a Sc$_2$InN$_3$(001) slab (#63) (film 9.1 angstroms in thickness) was studied in DFT (LDA) (remark: doubtful: it includes the strain energy of another functional's geometry), where its surface energy per unit area equals 1.3 J/m2.